Q: What does r2SCAN molecular dynamics give for the recoil ejection of H2O from the surface of rearranged form of amorphous SiO2 with OH, then modified (added HCl: 1.4 per nm²) (kick along the outward normal to the group H2O as a whole, which has no covalent bonds to the surface and whose O lies 2.30 Å below the highest atom, 1.45 nm² cell at 0 K) (remark: not checked against measurements; may be off, as the trajectory didn't conserve energy well; a learned potential made the glass)?
A: The estimated outward kinetic energy Ek retained by H2O after ejection by a recoil of 1.096 eV is 0.04 eV.

Q: What does PBEsol on HSE06 geometries give for Sn on Hf's site next to W on Hf's site in monoclinic HfO2 (P21/c) (charge +1, spin 1/2, about C1 symmetry, nucleus: Hf with 7 O at 2.04 to 2.29 Å, 3.42 Å from the atom with the most spin)?
A: The N↑ − N↓ in the atom's Voronoi cell is 0.009 electrons.

Q: What does PBEsol on HSE06 geometries give for Rh on Ga's site in InGaZnO4 (P2/m) (Ga and Zn ordered in rows, charge 0, spin 1, about Cs symmetry, nucleus: Ga with 5 O at 1.90 to 2.08 Å, 3.07 Å from the atom with the most spin) (remark: the isotropic part lacks core polarization)?
A: The ⁶⁹Ga isotropic hyperfine coupling is -18.9 MHz and the dipolar hyperfine coupling T(⁶⁹Ga) (A∥ = A_iso + 2T) is 0.43 MHz.

Q: What does LAK ΔSCF on r2SCAN geometries give for an O atom (neighbours Ga at 1.87 Å (which has 4 O), Ga at 1.88 Å (4 O), In at 2.07 Å (4 O)) in amorphous In-Ga-Zn oxide (In:Ga:Zn = 10:1:1) (defect-free, quenched sample 6) (remark: not checked against measurements; a learned potential made the glass)?
A: The O 1s binding energy relative to the average for oxygen in the defect-free film is 1.25 eV.

Task: estimate the LAK on r2SCAN geometries result for an In atom (neighbours O at 2.06, 2.10, 2.16 and 2.16 Å; nearest metal In at 3.18 Å; 2.01 Å from the defect) at an O vacancy (charge +1; the missing O was bonded to 2 In and 1 Ga; nearest metals In at 2.0 Å, Ga at 2.0 Å, In at 2.0 Å, In at 3.5 Å and In at 3.9 Å) in amorphous InGaO_x (In/Ga = 2/1) (remark: a learned potential made the glass; the structure isn't a minimum in HSE06; it may ionize in a larger cell; this form is never the stable one in HSE06).
Answer: integrated s spin density within the atom's PAW sphere 0.056 electrons, on-site p spin magnetisation within the PAW radius 0.037 electrons and d-projected spin population within the atomic PAW sphere 0.006 electrons

Q: What does HSE06 on r2SCAN geometries give for an In atom (bonded to 6 O; to 5 O without the defect; 2.75 Å from the defect) at interstitial H (charge -1; as a hydroxyl; nearest metals Zn at 2.4 Å, Zn at 2.7 Å, Zn at 2.7 Å, In at 2.8 Å and In at 2.9 Å) in amorphous In-Zn oxide (In:Zn = 1:3) (remark: such values missed their lab check, which had only other elements; a learned potential made the glass; it may ionize in a larger cell; metals trap two of the electrons, and in HSE06 such forms are almost never as stable as charge +1; includes a lasting rearrangement of the glass)?
A: The C_Q (e²qQ/h) of ¹¹⁵In is 98 MHz.

Task: estimate the r2SCAN result for Ca dissolved in WN (No. 221) (rich limits from the elemental reference phases or the onset of spontaneous vacancy formation, neglecting secondary compound phases) (remark: not checked against measurements).
Answer: Q_int (equilibrium, W-rich, from the most stable site) 6.62 eV and Q_int (equilibrium, N-rich, from the most stable site) 6.62 eV

Q: What does PBEsol give for Co randomly substituted for Ni in NiSi2 (No. 225) (9% of Ni sites, equivalent to 2.9 per 100 total lattice sites)?
A: The Fermi-level DOS per atom is 0.25 states/(eV atom).

Q: What does LDA give for orthorhombic (oIII, Pca2_1) ZrO2 with 1.56% of its oxygen sites left vacant without charge compensation ((111) orientation, 0% equibiaxial strain, Zr32O63 simulation cell, homogeneous P reversal via Pbcm, O traversing the metal-ion planes) (remark: the same calculation in r2SCAN+rVV10 missed its lab check; real films switch at far lower fields)?
A: The intrinsic coercive field from max. dE/dP along the path, forward switching is 14.0 MV/cm and the backward intrinsic coercive field (maximum-slope estimate from the switching path) is 14.2 MV/cm.

Q: What does transition-state theory on PBEsol with r2SCAN+rVV10's prefactor give for an isolated W adatom on Ir(111) under 1.5% biaxial compressive strain (remark: not checked against measurements)?
A: The single-path hopping rate in the most favorable direction at 25 °C is 37 s⁻¹, the single-path hopping rate in the most favorable direction at 100 °C is 5700 s⁻¹, the single-path hopping rate in the most favorable direction at 250 °C is 1.8e+06 s⁻¹ and the single-path hopping rate in the most favorable direction at 400 °C is 4.4e+07 s⁻¹.

Q: What does rev-vdW-DF2 give for the decomposition of surface-bound CH3CH2OH to surface-bound CH3CHOH and H on Ru(0001) with 4.9 coadsorbed C2H5 per nm² (in-plane cell area 1.02 nm²) (remark: this method missed its lab check on clean surfaces' barriers; the layer has a lower arrangement that the search missed; the barrier may be too high, as the path starts above the reactants' lowest state; the search may have missed a lower arrangement of the layer)?
A: The transition-state energy relative to the adsorbed reactant is 1.13 eV, the Ea,rev (from separately adsorbed products) is 0.86 eV, the ETS relative to the gas-phase reactant is 0.51 eV and the ΔETS relative to the clean surface (gas-phase reference for both) is 0.71 eV.

Task: estimate the r2SCAN result for tantalum-site gallium (GaTa) in Aurivillius-phase SrBi2Ta2O9 (No. 36) (remark: this charge state isn't settled).
Answer: Q_Bader(Ga), q = +2 2.01 e and Q_Bader(Ga), q = +1 2.03 e

Task: estimate the binary-encounter-Bethe (BEB) theory on G0W0 levels//ωB97X-D3(BJ) result for gaseous Te(NEtMe)2 (name: bis(ethylmethylamido)tellurium) (remark: this method missed its lab check).
Answer: peak total electron-impact ionisation cross-section 28.9 Å²

Q: What does r2SCAN give for Mo segregated at the Σ9 (221)[1-10] symmetric tilt grain boundary in fcc Rh (solute swapped for a Rh atom 0.6 Å from the plane of the boundary, one per 0.87 nm² of boundary area) (remark: this method missed its lab check)?
A: The segregation energy ΔE_seg from a bulk Rh substitutional site (negative if bound) is 0.11 eV.

Task: estimate the r2SCAN result for Al3Sc (No. 221) (L1₂ structure, uniaxial deformation normal to (100) with the transverse lattice parameters held fixed) (remark: past the first instability in r2SCAN).
Answer: minimum phonon frequency over q-points commensurate with a small supercell at a tensile strain of 15% (excluding acoustic modes at Γ, imaginary given as negative) -2.03 THz and minimum phonon frequency over q-points commensurate with a small supercell at a tensile strain of 24% (excluding acoustic modes at Γ, imaginary given as negative) -4.66 THz

Task: estimate the ωB97M-V/C-PCM//B3LYP-D4 result for the reaction in water of the HF2⁻ anion with the silicon nitride model compound SiF3-NHSiH3 to break the Si–N bond (1 M etchant, 4 more waters treated explicitly, associative channel) (remark: this method missed its lab check; the change with temperature is unreliable; ωB97M-V's Si-N barriers are far below those from measured etch rates).
Answer: log10 k (Eyring, per bond, k in s⁻¹, 80 °C, 1 M etchant) 7.4

Task: estimate the DD-PBE0 on HSE06 geometries result for Pt on Si's site next to S on Si's site in diamond cubic Si (Fd-3m) (charge -1, spin 1/2, about Cs symmetry, nucleus: Si with 1 S at 2.20 Å and 3 Si at 2.32 to 2.39 Å, 3.73 Å from the atom with the most spin, mean of 2 alike) (remark: this charge is never the stable one; the isotropic part lacks core polarization).
Answer: Si-29 contact hyperfine constant -14.9 MHz and anisotropic part b of the silicon-29 hyperfine interaction (where A∥ = a + 2b) -1.12 MHz

Task: estimate the HSE06 result for In on Ga's site next to interstitial F in wurtzite GaN (P63mc) (charge 0, spin 1/2, about C1 symmetry, nucleus: Ga with 4 N at 1.91 to 1.94 Å, 1.91 Å from the atom with the most spin) (remark: this charge is never the stable one).
Answer: ⁶⁹Ga nuclear quadrupole coupling eQV_zz/h 14.7 MHz, ηQ 0.30, N↑ − N↓ in the atom's Voronoi cell 0.000 electrons, PAW-sphere s spin population of the atom -0.006 electrons, spin-up minus spin-down p occupation in the atom's PAW sphere -0.011 electrons and d-orbital spin population in the atom's PAW sphere 0.012 electrons

Q: What does HSE06-D3(BJ)//r2SCAN+rVV10 give for the reaction Al(CF3COO)2* + F* → AlF(CF3COO)2(g) at the added Al atom (originally bonded to 5 F) on α-AlF3(01-12) with a single AlF3 ad-unit (surface area of 1.92 nm² per cell) (remark: not checked against measurements)?
A: The etch product desorption energy is 4.00 eV.

Task: estimate the r2SCAN ΔSCF result for the strontium-niobium pair (SrZr–NbZr) in monoclinic ZrO2 (charge -1, atom: Nb with 7 O at 1.84 to 2.26 Å, part of the defect) (remark: such values missed their lab check, which had only other elements).
Answer: Nb 3d binding energy minus that of niobium substituting for zirconium in charge state +1 -0.51 eV, initial-state Nb 3d binding-energy shift with respect to the Nb_Zr defect with charge +1 -0.57 eV and core-hole screening contribution to the Nb 3d binding-energy shift with respect to substitutional Nb_Zr with charge +1 0.06 eV

Task: estimate the optB88-vdW//rev-vdW-DF2 result for an adlayer of tmeda on Al-terminated NiAl(100) (1.49 nm² cell, tmeda: tetramethylethylenediamine) (remark: not checked against measurements; at best metastable in rev-vdW-DF2; a forced packing, past saturation).
Answer: E_ads per adsorbate at 3.3 nm⁻² (average, negative = bound) -0.98 eV

Q: What does PBEsol on HSE06 geometries give for the nitrogen-germanium pair (NO–GeLa) in hexagonal La2O3 (charge state +3, total spin 1/2, O site with CN = 4 (avg. O–La 2.39 Å), point group ≈ C1)?
A: The total germanium spin population is 0.00 electrons, the total lanthanum spin population is 0.02 electrons, the total nitrogen spin population is 0.57 electrons and the total oxygen spin population is 0.40 electrons.

Q: What does PBEsol on HSE06 geometries give for silicon-site iron (FeSi) in zinc-blende SiGe (No. 216) (an ordered alloy, charge -2, spin 2, about Td symmetry, nucleus: Ge with 3 Si at 2.38 to 2.39 Å and 1 Fe at 2.43 Å, 2.43 Å from the atom with the most spin, mean of 4 alike) (remark: a mean over unlike nuclei or directions)?
A: The N↑ − N↓ in the atom's Voronoi cell is 0.077 electrons.

Q: What does r2SCAN give for an O atom (bonded to 1 In and 2 Ga; 3.02 Å from the defect) at interstitial H (charge -1; as H on metal; nearest metals Ga at 1.5 Å, Ga at 2.7 Å, Ga at 2.8 Å, Ga at 2.9 Å and Ga at 3.1 Å) in amorphous In-Ga oxide (In:Ga = 1:5) (remark: such values missed their lab check; a learned potential made the glass; usually not the lowest form at this charge)?
A: The C_Q (e²qQ/h) of ¹⁷O is 6.14 MHz and the asymmetry parameter η of the electric field gradient tensor is 0.40.